First-principles data

| Compound | Symmetry | System | Method | Remark | NQCC of ¹¹⁵In [MHz] | Integrated spin magnetization in the atom's Voronoi volume [electrons] |
|---|---|---|---|---|---|---|
| bixbyite In2O3 | Ia-3 | Cd on In's site, charge +1, spin 1, on the In site with 6 O at a mean 2.19 Å, about C2 symmetry, nucleus: In with 6 O at 2.15 to 2.27 Å, 2.27 Å from the atom with the most spin, mean of 2 alike | DD-PBE0 on HSE06 geometries | a lower, rearranged state exists | 168 | -0.005 |